Calculated properties

Cu2O(100) with 5.6 bridging OH/nm² (model of native copper oxide), reaction C2H5O* + H2O → EtOH + OH* at a full inhibitor layer of ethanol (bound by EtOH + OH* → C2H5O* + H2O; 5.6 per nm²), 1.43 nm² cell / r2SCAN+rVV10 / final-state (FS) bond length of the new O–Cu bond 1.85 Å